Computed values

r2SCAN+SOC run on La2RuCo3 (P6_3/mmc), substitutional Ag impurity at the Ru site (Ag_Ru), 1 in 6 finished: mean density of states in a window of roughly ±0.4 eV centred on EF = 1.269 states/eV per atom
r²SCAN run on LaPtAl (Pnma) finished: mean density of states in a window of roughly ±0.4 eV centred on EF = 0.507 states/eV per atom
vdW-DF-cx run on LaCuAuGe2 (I-4m2), neutral La interstitial (La_i), 25-atom cell finished: mean density of states in a window of roughly ±0.4 eV centred on EF = 0.337 states/eV per atom
r²SCAN run on Sr2Pt4NiGe3 (P-4m2), substitutional Ga impurity at the Pt site (Ga_Pt) (site 2 of 3), 6.25% Ga finished: mean density of states in a window of roughly ±0.4 eV centred on EF = 0.649 states/eV per atom
BLYP run on half-Heusler MgNiSb, substitutional Ag impurity at the Mg site (Ag_Mg), 1 in 8 finished: mean density of states in a window of roughly ±0.4 eV centred on EF = 0.511 states/eV per atom
r²SCAN run on SrPtIn4 (P2_1/m), neutral Pt monovacancy (V_Pt), 24-atom cell finished: mean density of states in a window of roughly ±0.4 eV centred on EF = 0.379 states/eV per atom
PBEsol run on ZrNbAlC (P6_3mc), substitutional Ga impurity at the Al site (Ga_Al), 1 in 8 finished: mean density of states in a window of roughly ±0.4 eV centred on EF = 0.350 states/eV per atom
HSE06 run on W2MoAl (Ama2), substitutional Fe impurity at the Mo site (Fe_Mo), 1 in 8 finished: mean density of states in a window of roughly ±0.4 eV centred on EF = 0.363 states/eV per atom
LDA run on TiPd2 (I4/mmm), substitutional Sb impurity at the Pd site (Sb_Pd), 1 in 18 finished: mean density of states in a window of roughly ±0.4 eV centred on EF = 0.588 states/eV per atom
r²SCAN run on A15 Nb3Si (Pm-3n), Cu substituting for Nb, 1 in 24 finished: mean density of states in a window of roughly ±0.4 eV centred on EF = 0.834 states/eV per atom
PBEsol run on Mg4LaCu (P-62m) finished: mean density of states in a window of roughly ±0.4 eV centred on EF = 0.667 states/eV per atom
r2SCAN+rVV10 run on NbW3S3Se5 (Cm), neutral Se monovacancy (V_Se) (site 5 of 5), 24-atom cell finished: mean density of states in a window of roughly ±0.4 eV centred on EF = 0.173 states/eV per atom
HSE06 run on CaMgZn2Al2 (P-3m1), substitutional Ga impurity at the Zn site (Ga_Zn), 1 in 12 finished: mean density of states in a window of roughly ±0.4 eV centred on EF = 0.313 states/eV per atom
r²SCAN run on Sr3La3Si4 (C2), neutral Sr monovacancy (V_Sr) (12-fold site), 30-atom cell finished: mean density of states in a window of roughly ±0.4 eV centred on EF = 0.678 states/eV per atom
LDA run on Sc5CSe4 (I4/m), I substituting for Se, 1 in 12 finished: mean density of states in a window of roughly ±0.4 eV centred on EF = 0.513 states/eV per atom
HSE06 run on orthorhombic MnAl6, substitutional Si impurity at the Al site (Si_Al) (site 1 of 3), 1 in 36 finished: mean density of states in a window of roughly ±0.4 eV centred on EF = 0.211 states/eV per atom
LDA run on ScZr4In (C2/m) finished: mean density of states in a window of roughly ±0.4 eV centred on EF = 1.186 states/eV per atom
LDA run on YCoGa5 (P4/mmm), Ni substituting for Co, 1 in 4 finished: mean density of states in a window of roughly ±0.4 eV centred on EF = 0.362 states/eV per atom
PBEsol run on Ti5VC3 (Cmmm), neutral vanadium monovacancy (v_V), 36-atom cell finished: mean density of states in a window of roughly ±0.4 eV centred on EF = 0.746 states/eV per atom
PBEsol run on YCuMnGe2 (I-4m2), neutral Mn monovacancy (V_Mn), 25-atom cell finished: mean density of states in a window of roughly ±0.4 eV centred on EF = 0.539 states/eV per atom, spin polarisation in the vicinity of the Fermi level = -19.78 %, net spin magnetisation per cell = 12.43 μ_B, largest on-site spin moment = 2.926 μ_B
PBEsol run on Ti2TaMoAl8 (Pmm2), substitutional Hg impurity at the Al site (Hg_Al) (site 3 of 8), 1 in 16 finished: mean density of states in a window of roughly ±0.4 eV centred on EF = 0.536 states/eV per atom
SG4 run on Hf2Zr3N5 (I4/mmm) finished: mean density of states in a window of roughly ±0.4 eV centred on EF = 0.318 states/eV per atom
HSEsol run on La2Sc2BiSb (I4mm) finished: mean density of states in a window of roughly ±0.4 eV centred on EF = 0.946 states/eV per atom
r²SCAN run on Pt3Cu2 (P-3m1) finished: mean density of states in a window of roughly ±0.4 eV centred on EF = 0.770 states/eV per atom
r²SCAN run on Ti4ZnGeC2 (P-6m2), substitutional B impurity at the C site (B_C), 1 in 8 finished: mean density of states in a window of roughly ±0.4 eV centred on EF = 0.481 states/eV per atom
r²SCAN run on CaMgAl4 (F-43m), Sr substituting for Ca, 1 in 8 (remark: doubtful) finished: mean density of states in a window of roughly ±0.4 eV centred on EF = 0.487 states/eV per atom
PBEsol run on YSc2ZrSb2 (I4mm), neutral Sb monovacancy (V_Sb) (next to 4 Sc, 4 Y and 1 Zr), 30-atom cell finished: mean density of states in a window of roughly ±0.4 eV centred on EF = 1.100 states/eV per atom
LDA run on CaMn4Al8 (Immm) (remark: not the ground state; doubtful) finished: mean density of states in a window of roughly ±0.4 eV centred on EF = 0.767 states/eV per atom
HSE06 run on La3Co2Sn7 (P2/m), substitutional Pt impurity at the Co site (Pt_Co), 1 in 4 finished: mean density of states in a window of roughly ±0.4 eV centred on EF = 0.438 states/eV per atom
PBEsol run on CrMn2Co (P4/mmm), neutral antisite Mn on the Co sublattice (Mn_Co), 32-atom cell (remark: doubtful) finished: mean density of states in a window of roughly ±0.4 eV centred on EF = 0.834 states/eV per atom, spin polarisation in the vicinity of the Fermi level = 35.59 %, net spin magnetisation per cell = 35.88 μ_B, largest on-site spin moment = 2.283 μ_B
LDA run on PtPdNi2Si3Ge (Pm) finished: mean density of states in a window of roughly ±0.4 eV centred on EF = 0.311 states/eV per atom
HSE06 run on Ba8Sb5Te (I-4), neutral N interstitial (N_i), 28-atom cell finished: mean density of states in a window of roughly ±0.4 eV centred on EF = 0.553 states/eV per atom